{"compound": "amorphous HfO2 and amorphous SiO2 between TiN(001) electrodes with 1.7 more O per nm²", "system": "interstitial H (2.3 Å into the amorphous SiO2 from the electrode's outer plane; nearest its centre are H at 0.0 Å, O at 1.0 Å and O at 1.9 Å) in a stack", "method": "PBEsol on r²SCAN geometries", "remark": "atoms' shifts narrowly missed their lab check; one small model of the interface", "initial-state shift in the 2p binding energy of one silicon atom caused by the defect centered 3.6 Å away [eV]": 0.15, "defect-induced initial-state O 1s binding-energy shift for one atom 3.6 Å from the defect center (lower-valued of 2 site types at that distance) [eV]": -0.02, "defect-induced O 1s core-level binding energy shift (initial-state approximation, single atom at 3.6 Å from the defect centre, higher-valued of 2 groups there) [eV]": 0.32, "initial-state shift in the 1s binding energy of one nitrogen atom caused by the defect centered 3.6 Å away [eV]": 0.10}
{"compound": "gaseous SiMe3(nBu)", "system": "name: butyltrimethylsilane", "method": "ωB97M-V//ωB97X-D3(BJ)", "energy change of the cation on relaxation from the neutral geometry [eV]": -0.96}
{"compound": "gas-phase dissociative electron attachment e⁻ + NHEt → C2H5 + NH⁻", "system": "parent molecule: ethylaminyl radical", "method": "r²SCAN-D4//ωB97X-D3(BJ)", "remark": "not checked against measurements", "thermodynamic threshold (T = 0 K) [eV]": 2.92}
{"compound": "amorphous SiO2 film surface with an areal OH density of 4.1/nm²", "system": "phenol adsorbed, cell footprint 1.45 nm²", "method": "rev-vdW-DF2//r²SCAN+rVV10", "remark": "not checked against measurements; one patch of a glass that a learned potential made; the reference surface relaxed to a lower form; the slab has a lower form", "adsorption energy for molecular (undissociated) adsorption, negative if favorable [eV]": -1.07}
{"compound": "SiC", "space_group": "P6_3mc", "system": "P_C at the (4,1) SF on (0001), 4H, Zhdanov sequence running toward the Si face, q = +1, with respect to the same defect at the bulk cubic site on the polar fault's low-energy side", "method": "PBEsol on rescaled r²SCAN geometries (VASP)", "remark": "not checked against measurements; uncertain by about 0.005 eV from the potential step across the fault", "segregation energy E_seg (negative if favorable) in locally cubic stacking, 0.3 Å from the fault center on the anion-face side [eV]": 0.102, "site energy at 2.2 Å from the fault center toward the cation face (cubic stacking) [eV]": 0.155, "segregation energy E_seg (negative if favorable) in locally cubic stacking, 2.8 Å from the fault center on the anion-face side [eV]": 0.008}
{"compound": "GaAs", "space_group": "F-43m", "system": "Ga substituting for As at the core of the Ga-core 90° Shockley partial, Burgers vector 1/6⟨112⟩, line along ⟨110⟩, glide plane (111), core structure: glide set, with the double-period reconstruction, one defect per 16.0 Å of line", "method": "HSE06 on r²SCAN geometries", "remark": "the same calculation in r2SCAN missed its lab check in Si", "segregation energy from the bulk (charge state -1) to the dislocation core (charge state 0), Fermi level at mid-gap, sign chosen so that positive means attraction [eV]": 1.36, "segregation energy to the dislocation for charge state 0, sign chosen so that positive means attraction [eV]": 1.72}
{"compound": "amorphous InGaZnO_x (In/Ga/Zn molar ratio 5/1/3)", "system": "O atom (bonded to 2 In, 1 Ga and 1 Zn; 2.69 Å from the defect) at interstitial H (charge -1; as H on metal; nearest metals Zn at 1.7 Å, In at 2.0 Å, In at 3.0 Å, Zn at 3.1 Å and In at 3.5 Å)", "method": "r2SCAN meta-GGA", "remark": "not checked against measurements; a learned potential made the glass; usually not the lowest form at this charge; without the cell's charged background, about 0.2 eV higher per unit of positive charge; with the core hole its sign may differ", "initial-state O 1s core-level shift (CLS) from the mean O binding energy in the defect-free film [eV]": 0.31, "O 1s binding energy shift in the initial-state approximation, relative to the same atom without the defect [eV]": -0.30}
{"compound": "SiH2(NHtBu)2 adsorbed on fluorinated β-Ga2O3(010), with 2.9 terminal F and 8.7 bridging F per nm²", "system": "coverage 0.49 per nm², reacted: split into SiC8H21N2F (with F from the surface, on Ga) and H (on Ga), 1 Si-H bond opened", "method": "RPBE-D3//r²SCAN+rVV10", "remark": "not checked against measurements; the surface is metastable, as it has a lower form; other products may be lower", "reactive chemisorption energy, gas-phase reference (negative = exothermic) [eV]": -2.65}
{"compound": "gas-phase dissociative ionization e⁻ + TiMeCl3 → TiMeCl2 + Cl⁺ + 2 e⁻", "method": "PBE0-D3(BJ)//ωB97X-D3(BJ)", "remark": "not checked against measurements", "thermodynamic threshold (T = 0 K) [eV]": 17.13}
{"compound": "Wulff shape of monoclinic (P21/c) HfO2", "system": "with water at a chemical potential of -1.5 eV from a free molecule's energy at 0 K, built from the faces (-101), (-111), (001), (010), (011), (100), (101), (110), (111)", "method": "r²SCAN+rVV10", "remark": "not checked against measurements", "area share of the (-111) faces [%]": 29, "area share of the (111) faces [%]": 20, "area share of the (001) faces [%]": 10, "area share of the (100) faces [%]": 6, "area share of the (010) faces [%]": 7, "area share of the (-101) faces [%]": 4}
{"compound": "amorphous oxide of In and Ga in the atomic ratio 1:2", "system": "O atom (bonded to 1 In and 2 Ga; 3.91 Å from the defect) at an O vacancy holding two H (charge +2; as one H on metal and a hydroxyl; the missing O was bonded to 4 Ga; nearest metals Ga at 1.8 Å, Ga at 2.0 Å, Ga at 2.2 Å, Ga at 2.2 Å and Ga at 3.3 Å)", "method": "HSE06 on r²SCAN geometries", "remark": "such values missed their lab check; a learned potential made the glass", "C_Q (e²qQ/h) of ¹⁷O [MHz]": 5.19}
{"compound": "Ni(CO)4 on the Al-precovered (12.8 atoms nm⁻²), Al/Ni-terminated NiAl(110) surface", "system": "0.94 nm² of surface per periodic cell", "method": "optB88-vdW//rev-vdW-DF2", "remark": "the same calculation in rev-vdW-DF2 missed its lab check on clean surfaces; the surface itself rearranges; an adsorbed state may be short-lived; it binds differently on the clean surface", "ΔΔE_ads vs. clean surface (positive = weaker binding) [eV]": -0.37}
{"compound": "gas-phase ion-pair formation e⁻ + nacnac → CH3NC(CH3)CHC(CH3)NCH2⁺ + H⁻ + e⁻", "system": "parent molecule: the neutral radical of the N,N'-dimethyl-2,4-pentanediiminato ligand", "method": "PBE0-D3(BJ)//ωB97X-D3(BJ)", "remark": "not checked against measurements", "thermodynamic threshold (T = 0 K) [eV]": 8.82}
{"compound": "initially bare Ir(111), after adsorbing 11.8 F per nm²", "system": "0.76 nm² cell", "method": "r²SCAN+rVV10", "remark": "from a provisional projection", "mean F-Ir ICOHP for added F bonded to 1 Ir [eV]": -4.39, "ICOBI bond index of the F–Ir bonds, averaged over added F with Ir coordination number 1": 0.50}
{"compound": "gaseous RuOBr2⁺", "system": "doublet, cation of: dibromooxoruthenium", "method": "ωB97X-D3(BJ)", "d(Ru–O) [Å]": 1.582, "central atom–ligand distance d(Ru–Br) [Å]": 2.250, "Br-Ru-Br bond angle [°]": 112, "Br-Ru-O bond angle [°]": 124}
{"compound": "amorphous InGaZnO_x (In/Ga/Zn molar ratio 10/1/1)", "system": "In atom (bonded to 6 O at 2.08 to 2.35 Å), quenched sample no. 4, free of defects", "method": "r2SCAN meta-GGA", "remark": "such values missed their lab check, which had only other elements; a learned potential made the glass", "quadrupole coupling constant C_Q of ¹¹⁵In [MHz]": -226, "electric field gradient asymmetry parameter": 0.88}
{"compound": "rhodium aluminide (RhAl)", "space_group": "Pm3̄m", "system": "Cl replacing Rh", "method": "r2SCAN meta-GGA", "defect relaxation volume (216-site supercell) [Å3]": 9.0, "minimum interatomic distance between the defect atom and Al [Å]": 2.42, "Cl defect-atom offset from the site center, Δr [Å]": 0.54, "QTAIM charge of the Cl defect atom [e]": -1.13}
{"compound": "SiBr2I2 on the Si-terminated (10-12) surface of TaSi2", "method": "rev-vdW-DF2", "ΔE_ZPE,ads [eV]": 0.01, "q_Bader(ads) [e]": -0.04, "ΔΦ_ads at an area of 1.53 nm² per adsorbate [eV]": -0.43, "highest adsorbate normal-mode frequency (harmonic approximation) [cm^-1]": 451}
{"compound": "electron-attachment-induced cleavage of vapor-phase IrOI into neutral IrO and the atomic iodine anion", "method": "B2GP-PLYP-D3(BJ)//ωB97X-D3(BJ)", "remark": "not checked against measurements; a ground state's spin is unsure", "thermodynamic threshold (T = 0 K) [eV]": -0.02}
{"compound": "the aqueous equilibrium [Ti(H2O)6]³⁺ + F⁻ ⇌ [TiF(H2O)5]²⁺ + H2O", "method": "ωB97M-V/C-PCM//B3LYP-D4 with no outer waters", "remark": "the same calculation in ωB97M-V/SMD missed its lab check", "decadic logarithm of the complexation constant at 25 °C": 32.9}
{"compound": "gas-phase reaction SiH2(NMe2)2 + NH3 → SiH2(NH2)(NMe2) + HNMe2", "method": "ωB97M-V//PBE0-D3(BJ)", "remark": "not checked against measurements", "reaction enthalpy change, ΔH_rxn (298 K) [kJ/mol]": 5.4, "ΔG_rxn at 298 K and 1 bar [kJ/mol]": -3, "ΔG_rxn at 500 K and 1 bar [kJ/mol]": -10, "ΔG_rxn at 700 K and 1 bar [kJ/mol]": -18}
{"compound": "reaction Ni(cyclo[C(CHCH3)CHCHCHCH])* → Ni* + cyclo[C(CHCH3)CHCHCHCH]* on Ni/Si-terminated NiSi(111)", "method": "harmonic transition-state theory on rev-vdW-DF2", "remark": "this method missed its lab check on barriers; the saddle has no imaginary mode on a rigid slab; the surface itself rearranges; the saddle is mainly another motion than the bond's breaking", "log10(kf/s⁻¹) at 200 °C": 1.8, "log10(kf/s⁻¹) at 300 °C": 3.7, "log10(kf/s⁻¹) at 400 °C": 5.0, "log10 kb (s⁻¹ per site, unit coverages) at 300 °C": 7.5}
{"compound": "3-atom Ru cluster on the bare (001) surface of tetragonal, β-Mo2N-type W2N", "method": "DFT (PBEsol)", "remark": "the surface is metastable, as it has a lower form; the same calculation in r2SCAN+rVV10 missed its lab check; reactions weren't searched for, so a lower one may exist", "energy of the surface-bond-breaking configuration relative to the lowest-energy intact configuration [eV]": -2.76}
{"compound": "bare Mo(110)", "system": "reaction Mo(C6H6)2 → C12H11Mo* + H* (by C-H scission) at a full inhibitor layer of butanethiol (bound by BuSH → C4H9S* + ½ H2; 5.9 per nm²), less one molecule per cell,, 1.54 nm² cell, gas at 10 Pa", "method": "transition-state theory on rev-vdW-DF2//r²SCAN+rVV10", "remark": "not checked against measurements; a spectator ligand has slipped on or left its metal; a structure isn't fully relaxed; with estimated vibrations", "base-10 logarithm of the reactive sticking coefficient, 250 °C": -29.9}
{"compound": "the gas-phase dissociation InMe2(CH2SiMe3)⁻ → InMe(CH2SiMe3)⁻ + CH3", "method": "ωB97M-V//ωB97X-D3(BJ)", "remark": "not checked against measurements", "ΔE_diss(0 K) [eV]": 1.68}
{"compound": "beta-Si3N4", "space_group": "P6_3/m", "system": "Zn-on-Si substitution (Zn_Si), charge -1, spin 1/2, about Cs symmetry, nucleus: Si with 4 N at 1.73 to 1.74 Å, 3.33 Å from the atom with the most spin, mean of 2 alike", "method": "PBEsol on HSE06 geometries", "site spin magnetisation (Voronoi-cell integration) [electrons]": 0.001}
{"compound": "Ru(0001) with one hcp-bound O atom per four top-layer Ru atoms (2×2 periodicity)", "system": "surface Ru atom (bonded to O and 9 Ru, and to 2 C and Ru of the adsorbate; 1.0 Å below the adsorbate-free surface's top heavy atom; one of 3 alike) beside intact adsorbed tricarbonyl(1,3-cyclohexadiene)ruthenium, surface concentration Γ = 0.99 nm⁻²", "method": "RPBE ΔSCF on r²SCAN+rVV10 geometries", "remark": "its lab check passed, but had no case like this", "Ru 3d5/2 BE (vs. EF, one-point calibration to experiment) [eV]": 280.21, "Ru 3d5/2 binding energy shift relative to the substrate peak [eV]": 0.21}
{"compound": "P_Mo in Mo3Si(110) (Si-terminated, site depth 1.5 Å)", "system": "P does not stay on-site when relaxed", "method": "rev-vdW-DF2", "remark": "this method missed its lab check on pure metals", "ΔE for host + PH3(g) → host with P in place of one Mo + 3/2 H2(g) + Mo(s) [eV]": -0.09, "energy of segregation from the corresponding site 4.1 Å deep to this site (negative if favorable) [eV]": -0.74}
{"compound": "amorphous-phase InGaZnO4", "system": "O atom (bonded to 1 In, 2 Ga and 1 Zn; 2.58 Å from the defect) at an O vacancy holding one H (charge -1; as H on metal; the missing O was bonded to 1 In, 1 Ga and 1 Zn; nearest metals In at 1.5 Å, Ga at 1.6 Å, Ga at 2.6 Å, Ga at 3.5 Å and Ga at 3.6 Å)", "method": "r2SCAN meta-GGA", "remark": "not checked against measurements; a learned potential made the glass; the structure isn't a minimum in HSE06; metals trap two of the electrons, and in HSE06 such forms are almost never as stable as charge +1; without the cell's charged background, about 0.2 eV higher per unit of positive charge; with the core hole its sign may differ", "initial-state O 1s core-level shift (CLS) from the mean O binding energy in the defect-free film [eV]": -0.28, "O 1s binding energy shift in the initial-state approximation, relative to the same atom without the defect [eV]": -0.21}
{"compound": "solid SnF4", "space_group": "I4/mmm", "system": "etch reaction SnF4(s) + HCl(g) → SnF3Cl(g) + HF(g)", "method": "RPBE//r²SCAN+rVV10", "remark": "only r2SCAN+rVV10 has a lab check's verdict", "overall reaction energy, normalised to the number of atoms removed [eV]": -0.10}
{"compound": "hexafluorobutadiene adsorbed on bare TiN(100)", "system": "non-dissociative adsorption, θ = 0.86 nm⁻²", "method": "r²SCAN+rVV10", "remark": "partly dissociated, with a bond stretched by over 18%; at best metastable, as a reacted form is lower in r2SCAN+rVV10", "total Bader charge summed over the adsorbate atoms, net of nuclear charge [e]": -1.42, "work function change upon adsorption [eV]": 1.50}
{"compound": "one Na atom on free-standing monolayer 1T-PtSe2 with one Se vacancy in the upper face", "method": "RPBE on r²SCAN+rVV10 geometries", "remark": "the same calculation in r2SCAN+rVV10 missed its lab check", "binding strength at the deepest site, measured from the isolated atom (positive if bound) [eV]": 1.97, "ETS (through-sheet penetration, free atom = 0) [eV]": 0.78, "energy at the most stable site relative to an adatom on the pristine sheet [eV]": -0.75, "energy change from an adatom on the pristine sheet to the transition state for crossing the sheet [eV]": 2.01}